First-principles data

With r2SCAN, we obtain for Be₂MoNb₄Si (space group I4/mcm) (spin-orbit: if heavy) a line resistivity at 8 nm linewidth and 300 K (square cross-section, r2SCAN with any spin-orbit coupling correction) of 87.1 uOhm cm.

With r2SCAN, we obtain for Ga₃CuSr (space group I4mm) (spin-orbit: if heavy) a line resistivity at 8 nm linewidth and 300 K (square cross-section, r2SCAN with any spin-orbit coupling correction) of 24.2 uOhm cm.

With r2SCAN, we obtain for AlCu₂Ca (space group R3̄m) a line resistivity at 8 nm linewidth and 300 K (square cross-section, r2SCAN with any spin-orbit coupling correction) of 10.6 uOhm cm, a Drude relaxation time at room temperature (r2SCAN, with any spin-orbit correction) of 17.6 fs, a Ziman resistivity ρe-ph at T = 77 K (r²SCAN plus SOC correction, if any) of 1.03 uOhm cm, a plasma frequency (r2SCAN, with any SOC correction) of 6.49 eV, a (1/ρ)(dρ/dT) of the phonon-limited resistivity at room temperature in r2SCAN with any SOC correction of 0.366 % per K and a resistivity along the most resistive direction divided by that along the least resistive (r²SCAN, any spin-orbit correction included) of 4.84.

With r2SCAN, we obtain for Al₅Co₄Fe₄Si₃ (space group P4̄3m) (spin-orbit: if heavy) a line resistivity at 8 nm linewidth and 300 K (square cross-section, r2SCAN with any spin-orbit coupling correction) of 29.6 uOhm cm.

With r2SCAN, we obtain for MoNb₃ (space group Fm3̄m) (spin-orbit: if heavy) a line resistivity at 8 nm linewidth and 300 K (square cross-section, r2SCAN with any spin-orbit coupling correction) of 18.6 uOhm cm.

With r2SCAN, we obtain for Ga₂Be₂Nb₃Si₂ (space group Immm) (spin-orbit: if heavy) a line resistivity at 8 nm linewidth and 300 K (square cross-section, r2SCAN with any spin-orbit coupling correction) of 26.5 uOhm cm.

Calculations on Mg6In2N (space group P4/mmm) with r2SCAN yield a line resistivity at 8 nm linewidth and 300 K (square cross-section, r2SCAN with any spin-orbit coupling correction) of 23.8 uOhm cm, a Drude relaxation time at room temperature (r2SCAN, with any spin-orbit correction) of 14.2 fs, a Ziman resistivity ρe-ph at T = 77 K (r²SCAN plus SOC correction, if any) of 1.86 uOhm cm, a plasma frequency (r2SCAN, with any SOC correction) of 5.22 eV, a (1/ρ)(dρ/dT) of the phonon-limited resistivity at room temperature in r2SCAN with any SOC correction of 0.376 % per K and a resistivity along the most resistive direction divided by that along the least resistive (r²SCAN, any spin-orbit correction included) of 1.33.

With r2SCAN, we obtain for AlBe₄Cu (space group F4̄3m) (spin-orbit: if heavy) a line resistivity at 8 nm linewidth and 300 K (square cross-section, r2SCAN with any spin-orbit coupling correction) of 27.4 uOhm cm.

Calculations on Al₄Zr₈C₁₁ (space group R3̄m) (spin-orbit: if heavy) with r2SCAN yield a line resistivity at 8 nm linewidth and 300 K (square cross-section, r2SCAN with any spin-orbit coupling correction) of 52.1 uOhm cm.

Calculations on cubic perovskite NiCaH₃ (spin-orbit: if heavy) with r2SCAN yield a line resistivity at 8 nm linewidth and 300 K (square cross-section, r2SCAN with any spin-orbit coupling correction) of 5.9 uOhm cm.

Calculations on Ti₅PS₄ (space group P6̄m2) (spin-orbit: if heavy) with r2SCAN yield a line resistivity at 8 nm linewidth and 300 K (square cross-section, r2SCAN with any spin-orbit coupling correction) of 58.9 uOhm cm.

Calculations on Ba2Nb5O9 (space group P4/mmm) (spin-orbit: if heavy) with r2SCAN yield a line resistivity at 8 nm linewidth and 300 K (square cross-section, r2SCAN with any spin-orbit coupling correction) of 39.2 uOhm cm.

With r2SCAN, we obtain for Y4SiSe3 (space group R-3m) (spin-orbit: if heavy) a line resistivity at 8 nm linewidth and 300 K (square cross-section, r2SCAN with any spin-orbit coupling correction) of 60.8 uOhm cm.

Calculations on V₅SiC₂ (space group I4/mcm) with r2SCAN yield a line resistivity at 8 nm linewidth and 300 K (square cross-section, r2SCAN with any spin-orbit coupling correction) of 33.6 uOhm cm, a Drude relaxation time at room temperature (r2SCAN, with any spin-orbit correction) of 16.3 fs, a Ziman resistivity ρe-ph at T = 77 K (r²SCAN plus SOC correction, if any) of 1.24 uOhm cm, a plasma frequency (r2SCAN, with any SOC correction) of 3.40 eV, a (1/ρ)(dρ/dT) of the phonon-limited resistivity at room temperature in r2SCAN with any SOC correction of 0.461 % per K and a resistivity along the most resistive direction divided by that along the least resistive (r²SCAN, any spin-orbit correction included) of 1.45.

With r2SCAN, we obtain for In₃Mg₄H₂ (space group I4/mmm) (spin-orbit: if heavy) a line resistivity at 8 nm linewidth and 300 K (square cross-section, r2SCAN with any spin-orbit coupling correction) of 11.9 uOhm cm.

Calculations on GaYH (space group Cmcm) (spin-orbit: if heavy) with r2SCAN yield a line resistivity at 8 nm linewidth and 300 K (square cross-section, r2SCAN with any spin-orbit coupling correction) of 37.9 uOhm cm.